We ran r²SCAN on a peroxide O-O dimer (self-trapped holes, defect charge +2) in amorphous Ga-Zn-O (1:1 Ga:Zn) (on atoms within a few Å of an O site at the top of the valence band, originally bonded to Zn at 1.86 Å, Ga at 1.97 Å, Zn at 2.01 Å, Zn at 2.01 Å) (remark: a learned potential made the glass; not checked against measurements, and a related check on crystals missed; a single hole may be bound too weakly; one site in one model; the holes would rather be in the valence band) and found that its effective correlation energy U is 0.25 eV.
When an N vacancy near the interface of a Si3N4 layer on the polar faces of Al0.25Ga0.75N (N-face (000-1) Al0.25Ga0.75N/a-Si3N4 interface 2, site 1.8 Å into the Si3N4, bonded to 3 Si) is calculated with HSE (remark: one site in one model; the carrier is trapped on other atoms nearby; this method missed its lab check), the effective correlation energy U (charge +1) is 1.32 eV and the effective correlation energy U (charge 0) is -1.44 eV.